First-principles data

Crystal & Symmetry & Theory & Result \\
\hline
MnAgNa2Cl5 & No. 36 & r2SCAN+U & mean Na Bader volume 9.9 Å³; mean Ag Bader volume 22.4 Å³; mean Mn Bader volume 11.5 Å³; mean Cl Bader volume 31.4 Å³ \\
Al2Ti8C3N3 & No. 164 & r2SCAN meta-GGA & n(Ti 3d) per atom summed over filled states 2.7; normalized first moment of the occupied Ti 3d projected density of states about E_F -2.95 eV; n(Al 3p) per atom summed over filled states 2.3; normalized first moment of the occupied Al 3p projected density of states about E_F -2.71 eV; n(C 2p) per atom summed over filled states 3.3; normalized first moment of the occupied C 2p projected density of states about E_F -3.28 eV \\
FePdAl2 & P4/mmm & r2SCAN meta-GGA & elastic stiffness constant C11 252 GPa; elastic stiffness constant C12 101 GPa; elastic stiffness constant C13 99.8 GPa; elastic stiffness constant C33 225 GPa; elastic stiffness constant C44 109 GPa; elastic stiffness constant C66 126 GPa \\
AlMn5Ti4 & No. 123 & r2SCAN meta-GGA & titanium 3d density of states at the Fermi energy per eV per titanium atom 0.66; manganese 3d density of states at the Fermi energy per eV per manganese atom 0.82; aluminum 3p density of states at the Fermi energy per eV per aluminum atom 0.21 \\
Mg2RuZn & Imm2 & r2SCAN meta-GGA & atomic volume 15.7 Å³ per atom \\
C18H12O6Si & P-1 & r2SCAN+rVV10 shifted to the HSE06 gap & photon energy at which the direct absorption coefficient reaches 1 μm⁻¹ 4.01 eV; calculated absorption onset relative to the band gap 0.02 eV; photon energy at which the direct absorption coefficient reaches 10 μm⁻¹ 4.17 eV; linear absorption coefficient (direct transitions, 589 nm) 0.00 per μm; ideal solar cell efficiency for a 0.5 μm thick absorber with direct absorption only 0.0 % \\
C16H11N5S2 & No. 2 & r2SCAN+rVV10 & d_NN(H–N) 1.03 Å; d_NN(C–H) 1.08 Å; smallest nitrogen–nitrogen separation d_min 1.27 Å; d_NN(C–N) 1.32 Å; smallest carbon–carbon separation d_min 1.36 Å; d_NN(C–S) 1.70 Å \\
TaZr2TlO8 & No. 65 & r2SCAN meta-GGA & calculated band gap 2.19 eV \\
Sc3AsSe2 & Immm & r2SCAN meta-GGA & n(Se 4p) per atom summed over filled states 4.8; normalized first moment of the occupied Se 4p projected density of states about E_F -5.09 eV \\
ordered ZnTe0.2Se0.8 & No. 160 & r2SCAN meta-GGA & shear modulus μ 28.8 GPa; modulus of elasticity in tension 74.7 GPa; Poisson ratio 0.30; mass per unit volume 5.36 g/cm^3; bulk modulus 61.2 GPa; A^U 0.77 \\
Au3HfSc2 & No. 65 & r2SCAN meta-GGA & mean Sc Bader volume 11.1 Å³; mean Hf Bader volume 14.1 Å³; mean Au Bader volume 26.8 Å³ \\
Ba4SbSe2Br & No. 139 & r2SCAN + SOC & magnitude of the valence-band spin splitting 0.00 meV; VB spin-splitting coefficient α 0.00 eV Å; CB spin splitting 0.00 meV; conduction-band spin-splitting coefficient α 0.00 eV Å \\